Simulation summary

According to r²SCAN, orthorhombic MgRuPtSn [Pmmm] has a Ru NQCC (absolute value) of 51.3 MHz, a maximum ruthenium nuclear quadrupole resonance (NQR) frequency of 14.3 MHz, an electric field gradient (EFG) V_zz at tin nuclei of -12.5 ×10²¹ V/m² and an EFG asymmetry parameter η at the Sn site of 0.30. At the r²SCAN level, orthorhombic Ta₂Nb₂Pd [Fmmm] shows a Nb NQCC (absolute value) of 29.7 MHz, a maximum niobium nuclear quadrupole resonance (NQR) frequency of 4.93 MHz, an electric field gradient (EFG) V_zz at palladium nuclei of -4.73 ×10²¹ V/m², an EFG asymmetry parameter η at the Pd site of 0.24, a Pd NQCC (absolute value) of 75.6 MHz and a maximum palladium nuclear quadrupole resonance (NQR) frequency of 22.4 MHz. According to r²SCAN, monoclinic CuAsF₆ [C2/m] has an As NQCC (absolute value) of 0.665 MHz and a maximum arsenic nuclear quadrupole resonance (NQR) frequency of 0.362 MHz. At the r²SCAN level, ZrMn2Ge2 [I4/mmm] shows a Mn NQCC (absolute value) of 25.5 MHz, a maximum manganese nuclear quadrupole resonance (NQR) frequency of 7.65 MHz, an electric field gradient (EFG) V_zz at germanium nuclei of 4.47 ×10²¹ V/m², an EFG asymmetry parameter η at the Ge site of 0.00, a Ge NQCC (absolute value) of 21.2 MHz and a maximum germanium nuclear quadrupole resonance (NQR) frequency of 3.53 MHz. At the r²SCAN level, rhombohedral BiScS₂ [R-3m] shows a Sc NQCC (absolute value) of 2.56 MHz, a maximum scandium nuclear quadrupole resonance (NQR) frequency of 0.548 MHz, an electric field gradient (EFG) V_zz at sulfur nuclei of 5.77 ×10²¹ V/m², an EFG asymmetry parameter η at the S site of 0.00, a S NQCC (absolute value) of 9.68 MHz and a maximum sulfur nuclear quadrupole resonance (NQR) frequency of 4.84 MHz. At the r²SCAN level, Hf2V3W [R-3m] shows a V NQCC (absolute value) of 1.69 MHz, a maximum vanadium nuclear quadrupole resonance (NQR) frequency of 0.359 MHz, an electric field gradient (EFG) V_zz at tungsten nuclei of 31.0 ×10²¹ V/m² and an EFG asymmetry parameter η at the W site of 0.03. According to r²SCAN, tetragonal BaIn₂Ga₂ [I4/mmm] has a Ga NQCC (absolute value) of 22.2 MHz and a maximum gallium nuclear quadrupole resonance (NQR) frequency of 11.1 MHz. According to r²SCAN, BaScMg2 [P4/mmm] has a Sc NQCC (absolute value) of 14.0 MHz, a maximum scandium nuclear quadrupole resonance (NQR) frequency of 3.00 MHz, an electric field gradient (EFG) V_zz at magnesium nuclei of -0.29 ×10²¹ V/m², an EFG asymmetry parameter η at the Mg site of 0.00, a Mg NQCC (absolute value) of 1.41 MHz and a maximum magnesium nuclear quadrupole resonance (NQR) frequency of 0.423 MHz. At the r²SCAN level, hexagonal Zr₃CoNiPdAl₃ [P-6] shows a Co NQCC (absolute value) of 80.7 MHz, a maximum cobalt nuclear quadrupole resonance (NQR) frequency of 17.3 MHz, an electric field gradient (EFG) V_zz at nickel nuclei of 3.56 ×10²¹ V/m², an EFG asymmetry parameter η at the Ni site of 0.02, a Ni NQCC (absolute value) of 13.9 MHz and a maximum nickel nuclear quadrupole resonance (NQR) frequency of 6.97 MHz. At the r²SCAN+rVV10 level, monoclinic LiSbBr₆ [C2/m] shows a Sb NQCC (absolute value) of 8.14 MHz and a maximum antimony nuclear quadrupole resonance (NQR) frequency of 2.36 MHz. At the r²SCAN level, rhombohedral SrGa₂SnO₆ [R-3] shows a Ga NQCC (absolute value) of 18.4 MHz, a maximum gallium nuclear quadrupole resonance (NQR) frequency of 9.18 MHz, an electric field gradient (EFG) V_zz at tin nuclei of 7.35 ×10²¹ V/m², an EFG asymmetry parameter η at the Sn site of 0.00, an electric field gradient (EFG) V_zz at oxygen nuclei of -3.74 ×10²¹ V/m² and an EFG asymmetry parameter η at the O site of 0.48. According to r²SCAN, orthorhombic TiVB₂ [Amm2] has a V NQCC (absolute value) of 2.27 MHz and a maximum vanadium nuclear quadrupole resonance (NQR) frequency of 0.487 MHz.